B segregated to the Σ11 (113)[11̄0] symmetric tilt GB in face-centred cubic Ir, interstitial, 1.17 solute atoms per nm² by r²SCAN → shortest B-Ir distance 2.12 Å, Bader charge of the B solute 0.32 e, expansion normal to the boundary, relative to the clean one 0.04 Å